First-principles data

Q: What does HSE give for Tb on Ag's site in Ag2Ga2Te3Se (C2) (remark: further charges may be stable; 4f levels left out)?
A: The transition level (0/2+) above Ev is 1.02 eV and the transition level (0/2+) below Ec is 0.23 eV.

Task: estimate the r²SCAN result for the MnB4 (101) surface (Pnnm) (terminated by B over B and Mn).
Answer: half the trace of the surface stress tensor (tensile positive) 1.1 N/m

Q: What does r²SCAN give for the Ga-Li pair (Ga_Si–Li_i) in α-quartz SiO2 (P3_221) (remark: Ga_Si–Li_i(-2) can rearrange into a lower defect; the host may rearrange around Ga_Si–Li_i(-2); some electrons of Ga_Si–Li_i(-2) may be the host's own; Ga_Si–Li_i can rearrange into a lower defect; the host may rearrange around Li_i(-1))?
A: The complex binding energy for Ga_Si^{-} + Li_i^{-} → (Ga_Si-Li_i)^{2-} (positive means attraction) is 0.25 eV.

Task: estimate the r2SCAN+rVV10 with HSE06 band edges result for As-site C (C_As) in ordered In0.25Ga0.75As (P-43m) (under the most favorable growth conditions for the defect).
Answer: E_form (EF at midgap) 1.85 eV